Simulation summary

Formula; Space group; Case; Functional; Work function [eV]
Nb₆OsPt; Pm3̄, #200; (210) facet; r2SCAN meta-GGA; 4.1
half-Heusler HoAuPb; -; (100) facet; r2SCAN meta-GGA; 3.7
Fe3Al; Fm-3m; (210) surface; r2SCAN meta-GGA; 4.3
V₆ReGa; Pm3̄, #200; (201) facet; r2SCAN meta-GGA; 4.4
SrPdSi; P2₁3, #198; (110) facet; r2SCAN meta-GGA; 2.5
Nb2Pt; P42/mnm; (100) surface; r2SCAN meta-GGA; 4.5
Pd₁₃Sn₂; P1̄, #2; (1̄13) facet; RPBE; 4.8
PdZnIn; Pnma, #62; (112) facet; r2SCAN meta-GGA; 4.2
CsCl-type RuSi; -; (110) facet; r2SCAN meta-GGA; 5.0
Hf₂MoC₃; P3̄m1, #164; (101̄2) facet; r2SCAN meta-GGA; 3.6
Nb3Ir; Pm-3n; (321) surface; r2SCAN+rVV10; 4.0
BiSc₈S₄; I4/m, #87; (100) facet; r2SCAN+rVV10; 3.4